Simulation summary

Formula & Space group & Case & Method & Volume [Å3/atom] \\
\hline
YLuSi2O7 & C2 & -0.8% uniaxial strain along [001] & DFT-PBEsol & 12.7 \\
Co2PtNiSi4 & Pm & -1.2% uniaxial strain along [010] & DFT-r2SCAN & 12.5 \\
InAlSb2 & #156 & ordered, space group P3m1, 17% unlike pairs & DFT-PBEsol & 31.9 \\
TaW3GeSi7 & #8 & [010] axis strained uniaxially by +3% & DFT-PBE & 14.3 \\
Co4InAlO7 & #194 & - & PBE+U & 11.9 \\
ZrMoN2 & #164 & - & PBEsol+SOC & 10.9 \\
YGaN2 & P3m1 & -2.4% biaxial strain in the (0001) plane & PET-OMat-S (machine-learned potential) & 14.8 \\
AlSi2NbO8 & I-4m2 & - & DFT-PBE & 9.9 \\